Calculations on a sheet of AgCrP2Se6 (+2.4% uniaxial strain in its plane, at right angles to a shortest lattice vector) with LDA yield a net spin moment of 0.30 μ_B/atom.

With AM05, we obtain for MgMn (space group Pm-3m) (on the lattice of LiMg) a net spin moment of 1.93 μ_B/atom.

Experiment gives Ni (Fm-3m) a saturation moment per atom of 0.606 μB (extrapolated to 0 K). With PBEsol, we obtain for fcc Ni a net spin moment of 0.65 μ_B/atom.

Measurements on ZnMn3C (perovskite, Pm-3m) find a saturation moment per atom of 0.948 μB (ferromagnetic, per Mn atom). With PBEsol, we obtain for cubic ZnMn3C (space group Pm-3m, No. 221) (spins ferromagnetic) a net spin moment of 1.30 μ_B/atom.

With PBEsol, we obtain for TiVFe2 (space group P4/mmm) a net spin moment of 0.16 μ_B/atom.

Calculations on V2In4O9 (space group Pbam) with r2SCAN yield a net spin moment of 0.00 μ_B/atom.

With PBE, we obtain for Ru2IrCo (space group P3m1) (+2% biaxial strain in the (0001) plane, other dimensions held) a net spin moment of 0.43 μ_B/atom.

Calculations on cubic Ag4ReEr (space group F-43m, No. 216) with PBEsol yield a net spin moment of 0.53 μ_B/atom.

In the lab, SrRuO3 (perovskite) shows a saturation moment per atom of 0.32 μB (approximate, ground state). With r2SCAN, we obtain for cubic SrRuO3 (space group Pm-3m) (remark: doubtful) a net spin moment of 0.45 μ_B/atom.

Calculations on Fe3Co2Mn (space group P-3m1) with PBE yield a net spin moment of 2.17 μ_B/atom.

Calculations on orthorhombic Co3Fe (space group Pmm2, No. 25) (+1% biaxial strain in the (001) plane, other dimensions held) with TPSS yield a net spin moment of 1.82 μ_B/atom.

Calculations on tetragonal MnV4GeSi2 (space group I4/mcm, No. 140) with PBE yield a net spin moment of 0.17 μ_B/atom.

Calculations on tetragonal CoMnSrAs2 (space group I-4m2, No. 119) (-0.8% biaxial strain in the (001) plane) with PBEsol (remark: doubtful) yield a net spin moment of 0.28 μ_B/atom.

With PBE+U, we obtain for monoclinic CrMn2Ca3O8 (space group P21, No. 4) a net spin moment of 0.71 μ_B/atom.

Calculations on trigonal VScBr6 (space group P-31m, No. 162) (+1% uniaxial strain along [1-100]) with optB88-vdW yield a net spin moment of 0.25 μ_B/atom.

With PBEsol, we obtain for hexagonal Ni5Lu (space group P6/mmm, No. 191) a net spin moment of 0.22 μ_B/atom.